Calculated properties

ruthenium (Ru) (#194), V_Ru at the I_1 basal-plane stacking fault on (0001) by RPBE on r²SCAN geometries (remark: not checked against measurements; the reference site may not be converged) -> segregation energy at the site closest to the fault plane (negative = bound) -0.140 eV, E_seg at the most stable site near the fault, negative for binding -0.154 eV
zinc telluride (ZnTe) (#216), V_Te at the coherent (111) twin interface, a rotation twin, charge 0 by HSE06 on r²SCAN geometries (remark: not checked against measurements) -> segregation energy at the site closest to the fault plane (negative = bound) -0.003 eV, E_seg at the most stable site near the fault, negative for binding 0.001 eV
indium arsenide (InAs) (#216), antimony on an indium site at an antiphase domain boundary lying on (110), after sliding sideways from the ideal structure, charge 0 by r2SCAN (remark: not checked against measurements; the reference site may not be converged) -> segregation energy at the site closest to the fault plane (negative = bound) -0.327 eV
gallium antimonide (GaSb) (#216), substitutional P solute on the Sb site at a coherent (111) twin boundary, a rotation twin, charge 0 by r2SCAN (remark: not checked against measurements) -> segregation energy at the site closest to the fault plane (negative = bound) 0.023 eV, E_seg at the most stable site near the fault, negative for binding 0.001 eV, change in fault energy per 1% of sites, estimated for a dilute random solid solution -0.1 mJ/m²
aluminum nitride (AlN) (#186), zinc on the aluminum site at the (10-10) inversion domain boundary (IDB*), charge -1 by r2SCAN (remark: not checked against measurements) -> segregation energy at the site closest to the fault plane (negative = bound) -0.045 eV
gold (Au) (#225), scandium replacing gold at the intrinsic stacking fault on the (111) plane by RPBE on rescaled r²SCAN geometries (VASP) (remark: not checked against measurements) -> segregation energy at the site closest to the fault plane (negative = bound) 0.015 eV, E_seg at the most stable site near the fault, negative for binding -0.006 eV
carbon (C) (#227), substitutional Hf solute on the C site at a coherent (111) twin boundary, charge 0 by r2SCAN (remark: not checked against measurements) -> segregation energy at the site closest to the fault plane (negative = bound) -0.304 eV, E_seg at the most stable site near the fault, negative for binding -0.674 eV, change in fault energy per 1% of sites, estimated for a dilute random solid solution -13.3 mJ/m²
tungsten (W) (#229), S replacing W at the peak of the γ-surface path for a 1/2[11-1] displacement on (112) by RPBE on r²SCAN geometries (remark: not checked against measurements; a lower structure may be missing) -> segregation energy at the site closest to the fault plane (negative = bound) -1.678 eV